Q: What does DFT (r2SCAN) give for the (11-20) surface plane of C4Hf2NbTi (R3m) (4.8 Å film)?
A: The mean distance to the nearest neighbour is 2.174 Å, the distance between the film's outermost nuclei is 3.234 Å and the shortest distance between two atoms is 2.088 Å.

Q: What does DFT (r2SCAN) give for the (11-20) surface of Hf3TiP4 (P3m1) (3.6 Å film)?
A: The mean distance to the nearest neighbour is 2.476 Å, the distance between the film's outermost nuclei is 2.408 Å and the shortest distance between two atoms is 2.415 Å.

Q: What does DFT-PBEsol give for the (100) surface plane of C38-type manganese aluminum germanide (5.8 Å film)?
A: The mean distance to the nearest neighbour is 2.483 Å, the distance between the film's outermost nuclei is 4.143 Å and the shortest distance between two atoms is 2.439 Å.

Q: What does DFT (r2SCAN) give for the (101) surface plane of Al2NbPt3 (P4/mmm) (13.7 Å film)?
A: The mean distance to the nearest neighbour is 2.613 Å, the distance between the film's outermost nuclei is 13.14 Å and the shortest distance between two atoms is 2.531 Å.

Q: What does DFT (r2SCAN) give for the (010) surface plane of NbO4V (Pbcn) (17.2 Å film)?
A: The mean distance to the nearest neighbour is 1.922 Å, the distance between the film's outermost nuclei is 16.13 Å and the shortest distance between two atoms is 1.827 Å.

Q: What does DFT-PBEsol give for a (110)-oriented film of In4MgSr5 (about 9 Å thick, with Al for the outermost In)?
A: The mean distance to the nearest neighbour is 3.354 Å, the height between the outermost atoms is 5.848 Å and the distance from a replaced site to the nearest atom of the rest of the film is 3.202 Å.

Q: What does DFT (r2SCAN) give for the (0001) surface plane of Co3Ti4 (P63/m) (8.4 Å film)?
A: The mean distance to the nearest neighbour is 2.341 Å, the distance between the film's outermost nuclei is 6.708 Å and the shortest distance between two atoms is 2.310 Å.

Q: What does DFT (r2SCAN) give for the (100) surface of TiTa (P4/nmm) (4.9 Å film)?
A: The mean distance to the nearest neighbour is 2.740 Å, the distance between the film's outermost nuclei is 3.080 Å and the shortest distance between two atoms is 2.733 Å.

Q: What does DFT (r2SCAN) give for the (11-20) surface plane of BiSe2Ti (P-6m2) (7.0 Å film)?
A: The mean distance to the nearest neighbour is 2.599 Å, the distance between the film's outermost nuclei is 5.460 Å and the shortest distance between two atoms is 2.430 Å.

Task: estimate the DFT (r2SCAN) result for the (110) surface of HfTi4C2N3 (I4mm) (4.3 Å film).
Answer: mean distance to the nearest neighbour 2.077 Å, distance between the film's outermost nuclei 2.290 Å and shortest distance between two atoms 2.032 Å

Q: What does hybrid DFT (HSE06) give for the (100) surface plane of BeGeN2 (Pna21) (5.1 Å film)?
A: The mean distance to the nearest neighbour is 1.643 Å, the distance between the film's outermost nuclei is 3.404 Å and the shortest distance between two atoms is 1.568 Å.

Q: What does DFT (r2SCAN) give for the (110) surface plane of PdTa (P4/mmm) (5.9 Å film)?
A: The mean distance to the nearest neighbour is 2.736 Å, the distance between the film's outermost nuclei is 3.825 Å and the shortest distance between two atoms is 2.720 Å.

Task: estimate the DFT (r2SCAN) result for the (10-10) surface plane of BaBi3Ti (P63/mmc) (6.5 Å film).
Answer: mean distance to the nearest neighbour 3.055 Å, distance between the film's outermost nuclei 4.798 Å and shortest distance between two atoms 2.883 Å

Task: estimate the DFT (r2SCAN) result for the (010) surface plane of CuLa2NiPd (P21/m) (8.3 Å film).
Answer: mean distance to the nearest neighbour 2.618 Å, distance between the film's outermost nuclei 6.622 Å and shortest distance between two atoms 2.396 Å

Task: estimate the DFT (r2SCAN) result for the (001) surface plane of RhSn4 (I41/acd) (11.6 Å film).
Answer: mean distance to the nearest neighbour 2.719 Å, distance between the film's outermost nuclei 8.874 Å and shortest distance between two atoms 2.675 Å

Q: What does DFT (r2SCAN) give for the (100) surface of Ru3Al2B2 (Cmmm) (4.5 Å film)?
A: The mean distance to the nearest neighbour is 2.198 Å, the distance between the film's outermost nuclei is 3.180 Å and the shortest distance between two atoms is 1.894 Å.